SevenNet-0 (machine-learned potential) run on monoclinic Ag2Mn [C2/m] finished: bulk elastic modulus = 94 GPa